| Crystal | Symmetry | Case | Method | Remark | Result |
|---|---|---|---|---|---|
| 2nd TS of In-O scission in In2O3 wet etching (etchant HF, water solvent, cluster model In(OH)F(H2O)-OIn(OH)2(H2O)) | - | 3 further explicit waters, etchant at 1 mol/L, a path on which the metal first binds the new group; at this point: In-O breaks | B3LYP-D4/C-PCM | - | distance between the central In and the leaving O 3.053 Å; abs(ν_imag) 102 cm⁻¹ |
| aqueous cleavage of the Ge-O bond of Ge(GeH3)3-OGeH3 (a cluster model of germanium's native oxide) by OH⁻ | - | with 3 extra explicit water molecules and 1 M etchant, via an associative route | ωB97M-V/C-PCM//B3LYP-D4 | this method missed its lab check; the change with temperature is unreliable; rough, as its top isn't a saddle | per-bond log10 TST rate (rate in s⁻¹) for 1 M etchant at T = 80 °C 5.1 |
| gaseous BCl(NMe2)2⁺ | - | doublet, cation of: chlorobis(dimethylamino)borane | ωB97X-D3(BJ) | - | boron–chlorine distance 1.748 Å; shortest distance from the central boron atom to a ligand nitrogen atom 1.367 Å; longest B(center)–N(ligand) distance 1.525 Å; smallest Cl–B–N bond angle 111 °; largest Cl–B–N bond angle 128 °; N–B–N valence angle 121 ° |
| Si-doped antipolar orthorhombic Pbca ZrO2 with 6.25% of the cation sites occupied by Si | - | zero pressure, one Zr30Si2O64 SQS | r2SCAN+rVV10 | not checked against measurements | smallest of the three pseudocubic lattice parameters 5.016 Å; second-longest pseudocubic lattice parameter 5.079 Å; long-axis lattice parameter of the pseudocubic cell 5.217 Å |
| 4H-SiC | - | F substitutional on C, 4H polytype, charge +2, spin 1/2, on the quasi-cubic site of C, about Cs symmetry, nucleus: Si with 3 C at 1.82 to 1.84 Å, with the most spin, mean of 2 alike | DD-PBE0 on HSE06 geometries | this charge is never the stable one; the isotropic part lacks core polarization | A_iso(²⁹Si) -90.8 MHz; anisotropic HF interaction constant b for ²⁹Si (defined by A∥ = a + 2b) -30.9 MHz |
| gaseous Ru(CO)4(thf) | - | name: tetracarbonyl(tetrahydrofuran)ruthenium | ωB97X-D3(BJ) | - | shortest distance from the central ruthenium atom to a ligand carbon atom 1.858 Å; longest Ru(center)–C(ligand) distance 1.945 Å; Ru–O interatomic distance (central atom to ligand) 2.194 Å; minimum bond angle θ(C–Ru–C) 91 °; largest ∠C–Ru–C 122 °; smallest C–Ru–O bond angle 88 ° |
| wurtzite AlN | No. 186 | N vacancy adjacent to a C substitutional on N, charge 0, atom: C with 4 Al at 1.86 to 1.94 Å, part of the defect | HSE06 ΔSCF on r2SCAN geometries | such values missed their lab check | C 1s core-level shift with respect to C_N in the -1 charge state 0.79 eV |
| gas-phase ion-pair formation e⁻ + ZnMe(nPr) → Zn(nPr)⁺ + CH3⁻ + e⁻ | - | - | PBE0-D3(BJ)//ωB97X-D3(BJ) | not checked against measurements | thermochemical threshold at 0 K 9.89 eV |